First-principles data

Compound  Symmetry  Case  Theory  Remark  Result
NiCuS$_4$  C2/c  free-standing 2D crystal, 1-layer slab  TM  doubtful: the average over energy may be far from the value at the Fermi level itself, and can even change the other way  density of states within about 0.2 eV of the Fermi level 0.538 states/eV per atom
Ti$_5$Zn$_4$Al  P4/mmm  -  DFT-r2SCAN  -  density of states within about 0.2 eV of the Fermi level 0.477 states/eV per atom; spin polarisation near the Fermi level 15.22 %; largest spin moment on one atom 0.817 μB